{"formula": "Cl2INa", "sg": "C2/c", "case": "(001) plane strained biaxially by +2%", "xc": "PBEsol", "lowest zone-center optical phonon frequency (negative if imaginary) [cm^-1]": 27.83}
{"formula": "Hf2V2C3", "sg": "I4/mmm", "xc": "SevenNet-0 (machine-learned potential)", "lowest zone-center optical phonon frequency (negative if imaginary) [cm^-1]": 123.7}
{"formula": "CoRuScZr", "sg": "P4mm", "case": "(100) plane strained biaxially by +2.4%", "xc": "HSE06", "lowest zone-center optical phonon frequency (negative if imaginary) [cm^-1]": 125.2}
{"formula": "BaIn2N2Pb", "sg": "Imma", "xc": "r2SCAN", "lowest zone-center optical phonon frequency (negative if imaginary) [cm^-1]": -198.1}
{"formula": "Al3Cu2W3", "sg": "P3m1", "xc": "PBEsol", "lowest zone-center optical phonon frequency (negative if imaginary) [cm^-1]": 91.90, "phonon-limited basal-plane resistivity at 300 K [micro-ohm cm]": 69.45, "300 K lattice-scattering resistivity along c [micro-ohm cm]": 175.3, "electron-phonon mass enhancement parameter λ": 0.749, "electron MFP at 300 K [nm]": 2.352}
{"formula": "AlHf2", "sg": "I4/mcm", "xc": "PBEsol", "lowest zone-center optical phonon frequency (negative if imaginary) [cm^-1]": 74.12}
{"formula": "LiNbO3-type LiO3Ta", "experimental value": "thermal conductivity 4.2 W/(m K) (single crystal), thermal conductivity 4.04 W/(m K) (single crystal, manufacturer's value)", "xc": "PBEsol", "lowest zone-center optical phonon frequency (negative if imaginary) [cm^-1]": 141.1, "isotropic average of the lattice thermal conductivity tensor at 300 K [W/m·K]": 6.174, "lattice thermal conductivity perpendicular to the c axis at 300 K [W/m·K]": 5.483, "c-axis lattice thermal conductivity at 300 K [W/m·K]": 7.557, "orientation-averaged phonon thermal conductivity at 300 K for isotopically pure material [W/m·K]": 6.185}
{"formula": "S2Se3TeZn6", "sg": "P1", "case": "ε_[001] = -1.5%, uniaxial", "xc": "PBEsol", "lowest zone-center optical phonon frequency (negative if imaginary) [cm^-1]": 53.72, "average ε_∞": 7.323, "directionally averaged long-wavelength refractive index": 2.706}
{"formula": "BaO18Pb2V6", "sg": "C2", "xc": "r2SCAN", "lowest zone-center optical phonon frequency (negative if imaginary) [cm^-1]": 31.75}
{"formula": "Cl6Rb2Zr", "sg": "P-3m1", "xc": "r2SCAN", "lowest zone-center optical phonon frequency (negative if imaginary) [cm^-1]": 28.05, "average ε_∞": 2.895, "directionally averaged long-wavelength refractive index": 1.702, "signed birefringence (n_ε − n_ω)": -0.022}
{"formula": "CaPtPb2O6", "sg": "Cmmm", "case": "at 7.5 GPa", "xc": "PET-OMat-S (machine-learned potential)", "lowest zone-center optical phonon frequency (negative if imaginary) [cm^-1]": 73.39}
{"formula": "Sn7Si", "sg": "R3m", "xc": "GFN1-xTB (tight binding)", "lowest zone-center optical phonon frequency (negative if imaginary) [cm^-1]": 21.50}
{"formula": "L10 FePt", "case": "ε_[100] = +2%, uniaxial", "xc": "PET-OMat-S (machine-learned potential)", "lowest zone-center optical phonon frequency (negative if imaginary) [cm^-1]": 154.8}
{"formula": "ordered Zn0.5Cd0.5O", "sg": "P4/mmm", "xc": "PBEsol+U", "lowest zone-center optical phonon frequency (negative if imaginary) [cm^-1]": -169.7}
{"formula": "ordered CsZnAs0.5Sb0.5", "sg": "P-6m2", "xc": "GAM", "lowest zone-center optical phonon frequency (negative if imaginary) [cm^-1]": 33.47}
{"formula": "Br2ClSi", "sg": "C2/m", "case": "under an applied pressure of 1 GPa", "xc": "BEEF-vdW", "lowest zone-center optical phonon frequency (negative if imaginary) [cm^-1]": 23.10}